Compound & Space group & Case & Method & Result \\
\hline
Ba2PdPb & P21/m, no. 11 & - & PBEsol & average volume per atom 34.9 Å^3/atom \\
LaOsSiH2 & P63/mmc & - & PBEsol & incompressibility 124 GPa \\
HgZnAsI & Pmma, no. 51 & (001) surface & r2SCAN+rVV10 & ionization energy 5.39 eV \\
Mg3HgO2F4 & C2/m, no. 12 & - & HSE06 & theoretical energy gap 5.55 eV \\
TaNbV16N18 & P-6m2, no. 187 & - & PBEsol & average volume per atom 8.6 Å^3/atom \\
Hg(NO3)2 & Pa-3 & - & HSE06 & theoretical energy gap 3.83 eV \\
InGeF7 & P21 & - & r²SCAN & volumetric mass density 4.84 g/cm^3; energy relative to competing phases -37 meV per atom; energy of cohesion 4.07 eV atom⁻¹ \\
CsGaGe4Se10 & I-4, no. 82 & - & derived from HSE06, and from the study of doping limits (r2SCAN+rVV10, against HSE06's band edges) & width of the Fermi-level window between the doping limits 0.29 eV \\
Rb2VSe3 & C2/m & (001) surface & r2SCAN+rVV10 & surface energy 0.27 J/m^2 \\
Cu3TiNb3O11 & R-3c & - & r²SCAN & average volume per atom 11.4 Å^3/atom \\
calcium metastannate & R-3, no. 148 & - & r2SCAN+U, scaled to measurement & r²SCAN+U emission energy E_em of Mn²⁺ 2.22 eV \\
Cd2Rh2O7 & Fd-3m & - & r²SCAN & volumetric mass density 7.05 g/cm^3; energy relative to competing phases 26 meV per atom; energy of cohesion 3.95 eV atom⁻¹; total density of states (TDOS) at E_F 0.54 per eV per atom \\